First-principles data

1. Ti2Ni9Zn [P4/mmm], neutral Zn vacancy, 48-atom cell: r2SCAN mean outward displacement of first-shell atoms from the defect site -0.052 angstrom, largest host-atom relaxation distance 0.064 angstrom
2. alpha-cristobalite SiO2 [P41212], neutral Si vacancy, 24-atom cell: HSE06 calculated widest band gap in the vicinity of the Fermi level 3.606 eV, calculated HOMO-LUMO gap 2.132 eV, cell spin magnetic moment 4 μ_B, largest on-site spin moment 0.798 μ_B [measured: undoped SiO2 (phase not stated): band gap 8.6 eV]
3. HfCo2 [Fd-3m]: PBEsol electronic DOS in a window of about ±0.4 eV centered on the Fermi energy 1.286 states/eV per atom
4. Fr5RbH2Cl4 [Cm], middle pair: PET-MAD-S 1.6 (machine-learned potential) E_int of the pair (< 0 for attraction) 0.065 eV